Simulation summary

compound; symmetry; case; theory; result
NaNb15N16; Fmm2; -; r2SCAN meta-GGA; "shear modulus of elasticity 193 GPa; E-modulus 481 GPa"
sulvanite Cu3NbTe4; P-43m; -; QSGW; calculated electronic band gap 1.75 eV
V3Ru4Si; #166; -; r2SCAN meta-GGA; "shear modulus of elasticity 123 GPa; E-modulus 319 GPa"
BaGa2Se4; #66; (011) surface; r2SCAN meta-GGA; E_surf 0.26 J m⁻²